DFT results

- Ba1 Ca1 H1 N1 [P6₃mc]: HSE06+BSE median of the energy distribution of optical transitions 4.428 eV
- H6 N4 Ni1 O4 [C2/m], at a pressure of 4 GPa: DFT (r2SCAN) median of the energy distribution of optical transitions 5.933 eV
- CaSbO3 [R-3], +1.5% shear strain between [11-20] and [0001]: DFT-PBEsol median of the energy distribution of optical transitions 5.687 eV, energy difference ΔE with respect to the unstrained lattice 0.537 meV/atom, shearing stress 0.831 GPa
- Cu2ZnSiS2Te2 [C2]: DFT (r2SCAN) median of the energy distribution of optical transitions 4.622 eV
- Rb2SnH5F [I4mm]: DFT (r2SCAN) median of the energy distribution of optical transitions 8.067 eV
- Al2 B6 N5 P3 [P3m1], [11̄00] axis strained uniaxially by -2%: DFT (r2SCAN) median of the energy distribution of optical transitions 7.732 eV, energy difference ΔE with respect to the unstrained lattice 4.730 meV/atom, uniaxial normal stress (compression negative) -8.172 GPa
- Br6 Cs2 Hg1 Pd1 [I4/mmm]: DFT (r2SCAN) median of the energy distribution of optical transitions 3.327 eV
- monoclinic InTaO₄, +2% (010) biaxial strain, out-of-plane dimension fixed: DFT (r2SCAN) median of the energy distribution of optical transitions 7.825 eV, energy difference ΔE with respect to the unstrained lattice 12.30 meV/atom, average in-plane normal stress (+ tensile, − compressive) 8.271 GPa